{"formula": "tetragonal Ni9Sn2Te", "sg": "P4/mmm, no. 123", "xc": "DFT-r2SCAN", "Te 5s PDOS per atom integrated over occupied states": 1.7, "EF-referenced center of mass of the occupied Te 5s partial DOS [eV]": -13.69, "Te 5p PDOS per atom integrated over occupied states": 4.1, "EF-referenced center of mass of the occupied Te 5p partial DOS [eV]": -6.39}
{"formula": "tetragonal La2Ni4Ge3P", "sg": "P-4m2, no. 115", "xc": "DFT-r2SCAN", "Ge 4s PDOS per atom integrated over occupied states": 1.4, "EF-referenced center of mass of the occupied Ge 4s partial DOS [eV]": -8.89, "Ge 4p PDOS per atom integrated over occupied states": 3.0, "EF-referenced center of mass of the occupied Ge 4p partial DOS [eV]": -3.13, "P 3p PDOS per atom integrated over occupied states": 3.6, "EF-referenced center of mass of the occupied P 3p partial DOS [eV]": -4.25}
{"formula": "triclinic LiCl2", "sg": "P-1, no. 2", "xc": "r²SCAN+rVV10", "Cl 3p PDOS per atom integrated over occupied states": 5.4, "barycentre of the filled part of the Cl 3p band referenced to the valence band edge Ev [eV]": -1.77}
{"formula": "tetragonal Ba3In2O5Te", "sg": "P4/mmm, no. 123", "xc": "DFT-r2SCAN", "Ba 5p PDOS per atom integrated over occupied states": 5.9, "barycentre of the filled part of the Ba 5p band referenced to the valence band edge Ev [eV]": -12.22, "In 5s PDOS per atom integrated over occupied states": 0.6, "barycentre of the filled part of the In 5s band referenced to the valence band edge Ev [eV]": -6.18, "In 5p PDOS per atom integrated over occupied states": 0.8, "barycentre of the filled part of the In 5p band referenced to the valence band edge Ev [eV]": -3.87}
{"formula": "rhombohedral ZnCoF6", "sg": "R-3, no. 148", "xc": "r²SCAN+U", "Zn 3d PDOS per atom integrated over occupied states": 9.9, "barycentre of the filled part of the Zn 3d band referenced to the valence band edge Ev [eV]": -2.79, "Co 3d PDOS per atom integrated over occupied states": 6.7, "barycentre of the filled part of the Co 3d band referenced to the valence band edge Ev [eV]": -3.55, "F 2p PDOS per atom integrated over occupied states": 5.6, "barycentre of the filled part of the F 2p band referenced to the valence band edge Ev [eV]": -2.36}
{"formula": "orthorhombic Ru5PtGa6", "sg": "Immm, no. 71", "xc": "DFT-r2SCAN", "Ga 4p PDOS per atom integrated over occupied states": 2.0, "EF-referenced center of mass of the occupied Ga 4p partial DOS [eV]": -4.17}
{"formula": "trigonal Ra3MgTa2O9", "sg": "P-3m1, no. 164", "xc": "DFT-r2SCAN", "Ta 5d PDOS per atom integrated over occupied states": 2.4, "barycentre of the filled part of the Ta 5d band referenced to the valence band edge Ev [eV]": -3.06, "O 2p PDOS per atom integrated over occupied states": 5.1, "barycentre of the filled part of the O 2p band referenced to the valence band edge Ev [eV]": -1.74}
{"formula": "monoclinic Zr2Mn4Al3C3", "sg": "C2/c, no. 15", "xc": "DFT-r2SCAN", "Zr 4d PDOS per atom integrated over occupied states": 3.1, "EF-referenced center of mass of the occupied Zr 4d partial DOS [eV]": -2.79, "Mn 3d PDOS per atom integrated over occupied states": 5.7, "EF-referenced center of mass of the occupied Mn 3d partial DOS [eV]": -2.58, "Al 3p PDOS per atom integrated over occupied states": 2.5, "EF-referenced center of mass of the occupied Al 3p partial DOS [eV]": -3.50}